Computed values

Formula  Case  Theory  Remark  Result
SiO2 on Si(001) (model 3)  regular Si-Si bond with added F (charge 0; spin moment 1 μB; 0.5 Å into the Si from the interface; nearest its centre are Si at 0.6 Å, O at 1.2 Å and O at 1.9 Å) in a stack  PBEsol on HSE06 geometries  atoms' shifts narrowly missed their lab check; one small model of the interface; the passivant doesn't stay bonded at the defect; the named bond stays whole, and another breaks  initial-state Si 2p binding-energy shift caused by the defect (one atom 3.4 Å from the defect's centre) 0.14 eV; initial-state O 1s binding-energy shift caused by the defect (one atom 3.5 Å from the defect's centre) 0.15 eV; initial-state O 1s binding-energy shift caused by the defect (one atom 3.7 Å from the defect's centre) -0.05 eV; initial-state O 1s binding-energy shift caused by the defect (one atom 3.9 Å from the defect's centre) 0.04 eV; initial-state Si 2p binding-energy shift caused by the defect (one atom 4.0 Å from the defect's centre) 0.05 eV; initial-state Si 2p binding-energy shift caused by the defect (one atom 4.2 Å from the defect's centre) 0.33 eV
Si(001) channel with La-doped HfO2/SiO2 as gate dielectric  Si dangling bond (backed by two Si and one O) (charge 0; spin moment 1 μB; 0.5 Å into the Si from the Si/SiO2 interface at the channel's upper face; nearest its centre are Si at 0.0 Å, O at 1.7 Å and Si at 2.3 Å) in a stack  PBEsol on HSE06 geometries  atoms' shifts narrowly missed their lab check; one small model of the interface  initial-state Si 2p binding-energy shift caused by the defect (one atom 0.0 Å from the defect's centre) 0.13 eV; initial-state O 1s binding-energy shift caused by the defect (one atom 1.7 Å from the defect's centre) 0.07 eV; initial-state Si 2p binding-energy shift caused by the defect (mean over 2 atoms 2.3 Å from the defect's centre) 0.07 eV; initial-state Si 2p binding-energy shift caused by the defect (one atom 3.1 Å from the defect's centre) 0.01 eV; initial-state O 1s binding-energy shift caused by the defect (one atom 3.6 Å from the defect's centre) 0.00 eV; initial-state Si 2p binding-energy shift caused by the defect (one atom 3.6 Å from the defect's centre) 0.02 eV